Calculated properties

1. Ga7Ir5Y6 in P63/mcm: r²SCAN mean Bader basin volume (Y) 14.9 Å³, mean Bader basin volume (Ir) 24.5 Å³, mean Bader basin volume (Ga) 16.3 Å³
2. GaPt2ScLa in I-4m2: r²SCAN mean Bader basin volume (La) 21.8 Å³, mean Bader basin volume (Sc) 11.0 Å³, mean Bader basin volume (Pt) 27.4 Å³, mean Bader basin volume (Ga) 17.6 Å³
3. Fe5Zn2B2 in Cmce: r²SCAN mean Bader basin volume (Fe) 10.6 Å³, mean Bader basin volume (Zn) 13.9 Å³, mean Bader basin volume (B) 7.8 Å³
4. V4GaC2P in P-6m2: r²SCAN mean Bader basin volume (V) 8.8 Å³, mean Bader basin volume (Ga) 18.4 Å³, mean Bader basin volume (C) 10.8 Å³, mean Bader basin volume (P) 15.9 Å³
5. Sn2Ga3PtCa3 in P-62m: r²SCAN mean Bader basin volume (Ca) 14.0 Å³, mean Bader basin volume (Pt) 28.4 Å³, mean Bader basin volume (Ga) 20.5 Å³, mean Bader basin volume (Sn) 35.3 Å³
6. Au2Cu2Mn in C2/m: r²SCAN mean Bader basin volume (Mn) 11.0 Å³, mean Bader basin volume (Cu) 12.1 Å³, mean Bader basin volume (Au) 19.0 Å³
7. Ga2Sc6CO in P4/mmm: r²SCAN mean Bader basin volume (Sc) 12.0 Å³, mean Bader basin volume (Ga) 34.9 Å³, mean Bader basin volume (C) 16.8 Å³, mean Bader basin volume (O) 12.1 Å³
8. Zn2Y5 in C2/c: r²SCAN mean Bader basin volume (Y) 23.5 Å³, mean Bader basin volume (Zn) 39.2 Å³